Computed values

| Crystal | Space group | Method | Total magnetic moment per atom [μ_B/atom] |
|---|---|---|---|
| MnFe5PtNi | Amm2 | DFT-PBEsol | 2.19 |